HSE06+rVV10 on r2SCAN+rVV10 geometries gives single Sr atom on a freestanding h-BN sheet, one layer thick, with one B atom removed (remark: the same calculation in r2SCAN+rVV10 missed its lab check) a −ΔE_ads at the most stable site, relative to the free atom of 6.76 eV, an ETS − E_free atom for penetration through the sheet of -1.96 eV, an energy at the most stable site relative to an adatom on the pristine sheet of -6.52 eV and an energy difference between the penetration transition state and an adatom on the pristine sheet, positive if the transition state is higher of -1.73 eV. HSE06+rVV10 on r2SCAN+rVV10 geometries predicts that one antimony atom on an unsupported, defect-free monolayer of 1H-MoTe2 (remark: the same calculation in r2SCAN+rVV10 missed its lab check) has a −ΔE_ads at the most stable site, relative to the free atom of 0.49 eV and an ETS − E_free atom for penetration through the sheet of 1.91 eV. RPBE on rescaled r2SCAN geometries predicts that the H-H pair (interstitial H) in copper (Cu) [#225] (108-site supercell, H–H distance 2.58 Å, 2 shared host neighbors, each H coordinated by 6 Cu) (remark: not checked against measurements) has a binding energy (positive for attraction) of 0.008 eV. rev-vdW-DF2 on r2SCAN+rVV10 geometries predicts that single Li atom on freestanding monolayer h-BN with a tetravacancy (one N and its three nearest neighbours missing) (remark: the same calculation in r2SCAN+rVV10 missed its lab check) has a −ΔE_ads at the most stable site, relative to the free atom of 3.92 eV and an energy at the most stable site relative to an adatom on the pristine sheet of -3.74 eV. PBEsol on rescaled r2SCAN geometries gives the Ti-N pair (Ti on Al's site and interstitial N) in aluminum (Al) [#225] (108 atoms in the defect-free supercell) (remark: not checked against measurements; takes r2SCAN's k-mesh correction, which is too large for this functional; the interaction reaches far, so further shells and periodic images may matter) an E_bind for the most energetically favourable geometry found (positive if bound) of 0.143 eV. rev-vdW-DF2 gives Cu single atom on defective free-standing 1H-TaS2 monolayer with one missing Ta atom (remark: the same calculation in r2SCAN+rVV10 missed its lab check) a −ΔE_ads at the most stable site, relative to the free atom of 5.06 eV, an ETS − E_free atom for penetration through the sheet of -4.33 eV, an energy change on moving one Cu atom from the bulk to its most stable site of -1.46 eV, a transition-state energy of through-layer migration, bulk copper as reference of -0.73 eV, an energy at the most stable site relative to an adatom on the pristine sheet of -2.00 eV and an energy difference between the penetration transition state and an adatom on the pristine sheet, positive if the transition state is higher of -1.27 eV. PBEsol on rescaled r2SCAN geometries gives the C-C pair (interstitial C) in Mo [Im-3m] (108-site supercell) (remark: not checked against measurements; the interaction reaches far, so further shells and periodic images may matter) an E_bind for the most energetically favourable geometry found (positive if bound) of 0.374 eV. rev-vdW-DF2 on r2SCAN+rVV10 geometries gives one W atom on free-standing monolayer h-BN with a six-atom hole (one ring) whose 6 rim atoms each carry one H (remark: the same calculation in r2SCAN+rVV10 missed its lab check; a lower state that displaces an atom of the sheet isn't counted) a −ΔE_ads at the most stable site, relative to the free atom of 0.47 eV and an energy at the most stable site relative to an adatom on the pristine sheet of -0.13 eV.